Simulation summary

r2SCAN on r2SCAN+rVV10 geometries predicts that a surface Al atom (bonded to 4 O, and to N of the adsorbate; 1.7 Å below the adsorbate-free surface's top heavy atom) beside intact adsorbed Al(NMe2)3 on OH-terminated amorphous Al₂O₃ (7.2 OH nm⁻²) (θ = 0.90 nm⁻²) (remark: one small patch, and a learned potential made the glass; the surface is metastable, as it has a lower form; at best metastable, as a reacted form is lower; a bond of the surface opens) has an initial-state Bader charge of Al (no core hole) of 2.50 e and a Bader charge on Al in the core-hole state, including the charge of the hole of 2.89 e.